Simulation summary

According to HSE, Ca2ZnC3N6 (C2/m) (at 16 GPa) has a calculated lowest direct bandgap of 5.123 eV.
According to r²SCAN+rVV10, Nb2CN (Amm2) has an average volume per atom of 12 Å³ per atom.
At the r²SCAN level, ZnIn2GeO6 (R3, rhombohedral) (remark: without LO-TO splitting) shows an ω_max(Γ) of 663 cm^-1.
In experiments on unstrained YVO4 (I41/amd), the refractive index is 1.97 (at 800 nm) and the size of the birefringence is 0.2268 (single crystal, at 589 nm, positive uniaxial). At the r²SCAN level, scheelite-type YVO4 (-2% uniaxial strain along [001]) shows a lowest optical-branch frequency at the BZ center (negative for an imaginary mode) of 155.8 cm^-1, a mean electronic dielectric constant ε∞ of 4.637, a long-wavelength refractive index n∞ averaged over polarisation directions of 2.153 and an optical birefringence (extraordinary minus ordinary) of -0.095.
According to r²SCAN+rVV10+SOC, Ti2S2SeTe (P3m1, trigonal) has a mean density of states in a window of roughly ±0.2 eV centred on EF of 0.388 states/eV per atom.
According to GGA-PBEsol, TaMo7 (Cmmm) has an average volume per atom of 16 Å³ per atom.
According to HSE, HfPdAgGa (F-43m, cubic) has a bulk modulus B of 144 GPa.
At the r²SCAN level, Cu2SnGeAs4 (I-4, tetragonal) shows a mean density of states in a window of roughly ±0.4 eV centred on EF of 0.431 states/eV per atom, a Γ-point frequency of the computational cell's topmost phonon branch of 249.3 cm^-1 and an alloy formation enthalpy from the I-42d parent compounds CuGeAs2 and CuSnAs2 of 3.129 meV/atom.